{"formula": "ferroelectric LiNbO3", "sg": "R3c", "case": "interstitial N", "xc": "DD-RSH-CAM", "remark": "a lower state may be missing; this method missed its lab check", "transition level ε(0/2+) measured from the VBM [eV]": 3.48, "transition level ε(0/2+) measured down from the CBM [eV]": 2.82, "transition level ε(1−/0) measured from the VBM [eV]": 4.16, "transition level ε(1−/0) measured down from the CBM [eV]": 2.13, "transition level ε(3−/1−) measured from the VBM [eV]": 5.12, "transition level ε(3−/1−) measured down from the CBM [eV]": 1.17}
{"formula": "β-Si3N4", "sg": "P63/m", "case": "O on N's site next to Si on N's site, in its lowest form at each charge", "xc": "DFT-HSE06", "remark": "not checked against measurements", "transition level ε(2−/1−) measured from the VBM [eV]": 4.32, "∂(ε(-1/-2) − E_VBM)/∂P [meV/GPa]": -1, "pressure dependence of the (-1/-2) level depth below EC, d(EC − ET)/dP [meV/GPa]": 15}
{"formula": "IGZO (InGaZnO₄)", "sg": "P2/m", "case": "point defect Zn_{In}, with its cations ordered, on the In site with 6 O neighbours at a mean 2.19 Å, net spin 2 μB at charge +1 and 1 μB at charge 0", "xc": "DD-r2SCAN", "transition level ε(0/1+) measured from the VBM [eV]": 0.68, "transition level ε(0/1+) measured down from the CBM [eV]": 3.40}
{"formula": "zinc-blende silicon carbide", "case": "vanadium-on-C substitution", "xc": "G0W0 from r2SCAN + r2SCAN relaxation energies", "remark": "less sure for a partly filled d or f shell; an unsure finite-size correction; not converged with the cell's size; not checked against measurements", "transition level ε(2+/3+) measured from the VBM [eV]": 0.82}
{"formula": "C-for-Te substitution in a freestanding monolayer of GaTe", "xc": "r2SCAN+rVV10", "remark": "such values missed their lab check", "transition level ε(0/1+) measured from the VBM [eV]": -0.26, "transition level ε(0/1+) measured down from the CBM [eV]": 2.10, "(+1/0) charge transition level relative to the vacuum level [eV]": -5.79, "transition level ε(1−/0) measured from the VBM [eV]": 0.85, "transition level ε(1−/0) measured down from the CBM [eV]": 1.00, "(0/-1) charge transition level relative to the vacuum level [eV]": -4.69}
{"formula": "a vacancy of Zr in free-standing monolayer 1T-ZrSe2", "xc": "r2SCAN+rVV10", "remark": "such values missed their lab check", "transition level ε(0/2+) measured from the VBM [eV]": -0.27, "transition level ε(0/2+) measured down from the CBM [eV]": 1.11, "(+2/0) charge transition level relative to the vacuum level [eV]": -6.26, "transition level ε(2−/0) measured from the VBM [eV]": 0.70, "transition level ε(2−/0) measured down from the CBM [eV]": 0.14, "(0/-2) charge transition level relative to the vacuum level [eV]": -5.29}
{"formula": "single Al impurity atom in amorphous BN with sp² bonding", "case": "mean over cells' lowest sites", "xc": "r2SCAN+rVV10 on r2SCAN geometries", "remark": "not checked against measurements; the glass is a bond-switching model; a charge between them is left out, as it didn't stay on the guest; inside a band", "transition level ε(1+/3+) measured from the VBM [eV]": -0.75}
{"formula": "hexagonal La2O3", "sg": "P-3m1", "case": "Ta on La's site", "xc": "r2SCAN with HSE06 band edges", "remark": "spin-orbit coupling matters here, and is left out; less sure for a partly filled d or f shell; r2SCAN misplaces the host's 4f levels; a charge may not be stable; the host's gap may be too narrow", "transition level ε(4−/3−) measured from the VBM [eV]": 4.82, "transition level ε(4−/3−) measured down from the CBM [eV]": 0.46}
{"formula": "free-standing 2H-MoTe₂ monolayer with an Si interstitial inside the layer", "xc": "dielectric-dependent range-separated hybrid r2SCAN", "remark": "the defect holds the carrier little better than the perfect sheet does; a charge is only barely stable; such values missed their lab check", "transition level ε(1−/0) measured from the VBM [eV]": 1.78, "transition level ε(1−/0) measured down from the CBM [eV]": 0.13, "(0/-1) charge transition level relative to the vacuum level [eV]": -3.62}
{"formula": "Ag_ad on free-standing ML 2H-MoSe₂", "xc": "DFT-HSE06", "remark": "such values missed their lab check", "transition level ε(0/1+) measured from the VBM [eV]": 0.95, "transition level ε(0/1+) measured down from the CBM [eV]": 1.02, "(+1/0) charge transition level relative to the vacuum level [eV]": -4.77}
{"formula": "ordered Hf₀.₅Zr₀.₅O₂", "sg": "P1̄", "case": "point defect Ge_{Zr}, an ordered alloy", "xc": "G0W0 from r2SCAN + r2SCAN relaxation energies", "remark": "the host's gap may be too narrow; the carriers probably lie mostly on the host's atoms; not converged with the cell's size; not checked against measurements", "transition level ε(2−/0) measured from the VBM [eV]": 3.91}
{"formula": "vacancy of S beside a vacancy of S across the layer in free-standing monolayer GeS (puckered)", "xc": "r2SCAN+rVV10+SOC", "remark": "an unsure charge correction; such values missed their lab check", "transition level ε(1+/2+) measured from the VBM [eV]": -0.74, "transition level ε(1+/2+) measured down from the CBM [eV]": 2.69, "(+2/+1) charge transition level relative to the vacuum level [eV]": -6.07, "transition level ε(2−/1−) measured from the VBM [eV]": 2.05, "transition level ε(2−/1−) measured down from the CBM [eV]": -0.09, "(-1/-2) charge transition level relative to the vacuum level [eV]": -3.29}
{"formula": "wurtzite cadmium sulfide", "case": "point defect Zr_{Cd}", "xc": "r2SCAN+rVV10 with HSE06 band edges + a polaron self-interaction correction", "remark": "less sure for a partly filled d or f shell", "transition level ε(1+/2+) measured from the VBM [eV]": 1.78, "transition level ε(1+/2+) measured down from the CBM [eV]": 0.45}
{"formula": "monoclinic HfO2", "sg": "P21/c", "case": "Au on Hf's site, net spin 1 μB at charge -4 and 0 μB at charge -5", "xc": "DFT-HSE06", "remark": "it has rearranged away from the named sites; one charge is never the lowest (negative U); an unsure charge correction", "transition level ε(5−/4−) measured from the VBM [eV]": 4.23, "transition level ε(5−/4−) measured down from the CBM [eV]": 1.49}
{"formula": "cubic strontium titanate", "case": "point defect Moᵢ", "xc": "DFT-HSE06", "remark": "a lower state may be missing; less sure for a partly filled d or f shell; the host's gap is unsure; this method missed its lab check", "transition level ε(4+/5+) measured from the VBM [eV]": 2.12, "transition level ε(4+/5+) measured down from the CBM [eV]": 1.22, "transition level ε(2+/4+) measured from the VBM [eV]": 2.62, "transition level ε(2+/4+) measured down from the CBM [eV]": 0.71, "transition level ε(1+/2+) measured from the VBM [eV]": 2.83, "transition level ε(1+/2+) measured down from the CBM [eV]": 0.50}
{"formula": "monoclinic gallium oxide", "case": "nearest-neighbor Mg_{Ga}–C_{O} pair, in its lowest form at each charge", "xc": "DD-r2SCAN", "remark": "the pair may not be bound; its two charges lie on unlike sites or axes; not checked against measurements", "transition level ε(1−/0) measured from the VBM [eV]": 4.18, "∂(ε(0/-1) − E_VBM)/∂P [meV/GPa]": 19, "pressure dependence of the (0/-1) level depth below EC, d(EC − ET)/dP [meV/GPa]": 26}